Calculated properties

Task: estimate the DFT (PBEsol) result for the band of the antisymmetric C-H stretch of CH3 bonded to O (4 modes per cell) at the reacting site after the step N-H* + Si(nPr)(OMe)3 → N-Si(nPr)(OMe)2* + MeOH on β-Si3N4(0001) with 6.0 NH2 and 6.0 NH per nm² (1.5 nm² cell) (remark: such values missed their lab check in r2SCAN+rVV10; the product may have lower forms).
Answer: intensity-weighted harmonic frequency ΣI_iω_i/ΣI_i 2989 cm^-1

Task: estimate the optB86b-vdW result for a stack of 5 InSe tetralayers in AbbA BccB CaaC AbbA BccB order, bottom to top (stacking listed bottom to top, anions in uppercase) (remark: not checked against measurements; sensitive to the choice of valence shells).
Answer: interlayer binding energy per interface 18.84 meV/Å²

Task: estimate the rev-vdW-DF2 result for the reaction SiF* → F* + Si* on Si-terminated tetragonal WSi2(112) precovered with 12.1 O per nm² (1.24 nm² cell) (remark: not checked against measurements; the surface itself rearranges; the layer rearranges into a higher form than its reference, and a lower one may exist; an adsorbed state may be short-lived; may include a further rebuilding of the surface).
Answer: ΔEr (each adsorbed species calculated separately) -0.66 eV

Task: estimate the DD-r2SCAN result for H_i in molybdenite (MoS2) (P6_3/mmc) (total magnetic moment 1 μB for q = 0 and 0 μB for q = -1) (remark: such values missed their lab check).
Answer: lattice relaxation energy in charge state 0, starting from the relaxed structure of charge state -1 0.09 eV, Huang–Rhys factor on the q = 0 potential energy surface, starting from the q = -1 structure 4.0, effective vibrational energy ħΩ of the charge 0 state along the 0/-1 configuration coordinate 22 meV, lattice relaxation energy in charge state -1, starting from the relaxed structure of charge state 0 0.11 eV, Huang–Rhys factor on the q = -1 potential energy surface, starting from the q = 0 structure 4.1 and effective vibrational energy ħΩ of the charge -1 state along the 0/-1 configuration coordinate 27 meV